Q: What does DFT-r2SCAN give for SrRu2P2 in I4/mmm?
A: The Drude plasma energy is 3.8 eV, the rms Fermi velocity is 0.57 ×10⁶ m/s, the spin-summed density of states at the Fermi energy is 0.31 per eV per atom, the electron–phonon coupling constant λ is 0.29, the transport electron-phonon coupling constant is 0.32 and the phonon energy at 50% of the integrated transport EPC strength λ_tr is 14 meV.

Task: estimate the DFT-r2SCAN result for Sr2Pb3 in P4/mbm.
Answer: Drude plasma energy 3.9 eV, rms Fermi velocity 0.64 ×10⁶ m/s, electron–phonon coupling-weighted log-average phonon energy ħω_log 5.3 meV, α²F(ω)/ω-weighted RMS phonon energy 6.7 meV, Eliashberg function moment 2∫ω α²F(ω) dω 35 meV² and energy below which phonons contribute 50% of the EPC constant λ 4.7 meV

Task: estimate the DFT-r2SCAN result for Sc2MgIr4Ga in P4/mmm.
Answer: plasma frequency along the a axis 5.4 eV and plasma frequency ω_p along c 5.4 eV

Q: What does PBEsol with spin–orbit coupling give for ScNi4Sn in F-43m?
A: The Drude plasma energy is 2.8 eV, the rms Fermi velocity is 0.25 ×10⁶ m/s, the spin-summed density of states at the Fermi energy is 0.65 per eV per atom, the electron–phonon coupling constant λ is 0.39, the transport electron-phonon coupling constant is 0.39 and the phonon energy at 50% of the integrated transport EPC strength λ_tr is 12 meV.